Computed values

TASK gives O-vacancy defect near the interface of an amorphous Al$_2$O$_3$ film on amorphous SiO$_2$ (2.1 Å into the amorphous Al2O3 from interface 1, at a site bonded to 3 Al) (remark: one site in one model; shallow levels aren't counted; a lower structure may be missing) an energetically favored charge state with the Fermi level at the top of the valence band of amorphous Al$_2$O$_3$ of 2 e and an equilibrium charge state at E$_F$ = E$_C$ in a-Al$_2$O$_3$ of 0.00 e.